Computed values

crystal & theory & remark & work of separation [J/m2] \\
\hline
delafossite PtCoO2 (0001)/cubic NaF (100) interface & r2SCAN+rVV10 & this method failed a lab check: work of separation & 0.680 \\
hexagonal MgB2 (0001)/rhombohedral InSe (0001) interface & r2SCAN+rVV10 & this method failed a lab check: work of separation & 1.36 \\